Calculated properties

## 4H-SiC, Cl_C–B_Si complex, 4H polytype, charge -1, spin 1/2, on the hexagonal site of C and the quasi-cubic site of Si, about C1 symmetry, nucleus: C with 4 Si at 1.83 to 1.89 Å, 1.83 Å from the atom with the most spin
HSE results
principal ¹³C hyperfine coupling constant of smallest magnitude: 30.6 MHz
¹³C hyperfine tensor eigenvalue with the second-largest absolute value: 31.1 MHz
principal ¹³C hyperfine coupling constant of largest magnitude: 36.8 MHz
core spin-polarisation contribution to the ¹³C Fermi contact term: -0.21 MHz

## C in Fd-3m, S_C defect, charge +1, spin 1/2, about C3v symmetry, nucleus: C with 4 C at 1.53 to 1.54 Å, 3.82 Å from the atom with the most spin, mean of 3 alike
HSE results
principal ¹³C hyperfine coupling constant of smallest magnitude: 14.7 MHz
¹³C hyperfine tensor eigenvalue with the second-largest absolute value: 14.8 MHz
principal ¹³C hyperfine coupling constant of largest magnitude: 18.5 MHz
core spin-polarisation contribution to the ¹³C Fermi contact term: -0.97 MHz